Simulation summary

We ran r²SCAN ΔSCF on r²SCAN+rVV10 geometries on a surface O atom (bonded to H and Zn, and to Mo of the adsorbate; 0.7 Å above the adsorbate-free surface's top heavy atom) beside the adsorbed product of the step O-H* + MoO2Cl2 → O-MoO2Cl* + HCl on hydroxylated wurtzite ZnO(0001) (5.6 bridging OH/nm²) (coverage 0.92 per nm²) (remark: its lab check passed, but had no case like this; the slab has an unscreened polarization field; the product may have lower forms) and found that its final-state component of the O 1s CLS (referenced to the substrate line) is 1.07 eV.